First-principles data

Compound, System, Theory, Remark, Cu-O separation at the saddle point for the dissociating bond [Å], net Bader charge on the adsorbate in the activated complex [e], ZPE(TS) − ZPE(reactant state) [eV]
reaction Cu(acac)2* → Cu(acac)* + acac* on Al-terminated θ-CuAl2(001) precovered with 2.7 C2H5 per nm², "1.83 nm² cell, acac: acetylacetonate", rev-vdW-DF2, the saddle has no imaginary mode on a rigid slab; the surface itself rearranges, 3.31, -3.27, 0.01